| crystal | symmetry | theory | formation energy per atom [eV per atom] |
|---|---|---|---|
| Mn₃Cu₂Te₄ | P-42m | r2SCAN+rVV10 | -0.3 |
| Sn₂Ru₃Sc | P-3m1 | r²SCAN | -0.5 |